compound & space group & method & result \\
\hline
La2AgInS5 & Cmc21 & r²SCAN & electron effective mass m_e* along the a direction 0.40 mₑ; electron mass parallel to the c-axis 0.48 mₑ; electron effective mass along b 0.98 mₑ \\
K3La3US8 & R-3m, no. 166 & r2SCAN+rVV10 & electron eff. mass (ab plane) 2.0 mₑ \\
Ba2H2O & Ibam, no. 72 & r2SCAN+rVV10 & electron effective mass along b 0.45 mₑ; electron mass parallel to the c-axis 0.74 mₑ; electron effective mass m_e* along the a direction 0.92 mₑ \\
BaGa2SnSe6 & C2/c, no. 15 & r2SCAN+rVV10 & effective mass of electrons at an angle of 6° to the normal of the (100) plane 0.26 mₑ; conduction-band effective mass at 6° from the c axis 0.38 mₑ; electron effective mass along b 0.42 mₑ \\
K3PaBr6 & P21/c & r2SCAN+rVV10 & electron effective mass along b 2.0 mₑ; conduction-band effective mass at 16° from the c axis 2.1 mₑ; effective mass of electrons at an angle of 16° to the normal of the (100) plane 2.6 mₑ \\
Ruddlesden–Popper antiperovskite Li7O2Br3 & - & r²SCAN & electron eff. mass (ab plane) 0.47 mₑ; electron mass parallel to the c-axis 0.51 mₑ \\
YZr4O9 & P1, no. 1 & r²SCAN & conduction-band effective mass at 26° to the b direction 2.3 mₑ; conduction-band effective mass at 40° from the c axis 2.7 mₑ; electron effective mass in a direction tilted 38 degrees from the perpendicular to the ab plane 5.0 mₑ \\
CsCuAuBr6 & P1, no. 1 & r2SCAN+rVV10 & electron effective mass at 18° from [011] 10 mₑ; effective mass of electrons at an angle of 18° to the normal of the (100) plane 17 mₑ; electron effective mass at 13° from [01−1] 27 mₑ \\
NaLuO2 & R-3m, no. 166 & r²SCAN & electron eff. mass (ab plane) 0.39 mₑ; electron mass parallel to the c-axis 0.43 mₑ \\
Ba2Mn2S5 & C2/m, no. 12 & r²SCAN & electron effective mass along b 0.82 mₑ; electron effective mass at 19° from [101] 5.5 mₑ \\
ordered Mg0.5Hg0.5S & R3m, no. 160 & r²SCAN & electron eff. mass (ab plane) 0.14 mₑ; electron mass parallel to the c-axis 0.20 mₑ \\
K3B3O4(OH)4·2H2O & Cmc21 & r²SCAN & electron mass parallel to the c-axis 0.52 mₑ; electron effective mass along b 0.66 mₑ; electron effective mass m_e* along the a direction 0.72 mₑ \\
iron borate (FeBO3) & Pnma, no. 62 & r2SCAN+U & electron mass parallel to the c-axis 10 mₑ; electron effective mass along b 20 mₑ; electron effective mass m_e* along the a direction 26 mₑ \\
NaBaInSe3 & Cmcm, no. 63 & r2SCAN+rVV10 & electron effective mass m_e* along the a direction 0.19 mₑ; electron mass parallel to the c-axis 0.38 mₑ; electron effective mass along b 0.56 mₑ \\
CaYAgTeSe2 & Cmcm & r2SCAN+rVV10 & electron effective mass m_e* along the a direction 0.36 mₑ; electron mass parallel to the c-axis 1.4 mₑ; electron effective mass along b 2.6 mₑ \\
Tl3NpSb2Te6 & C2/m, no. 12 & r2SCAN+rVV10 & electron effective mass at 11° from [10−1] 0.097 mₑ; electron effective mass along b 0.49 mₑ; electron effective mass at 15° from [101] 0.57 mₑ \\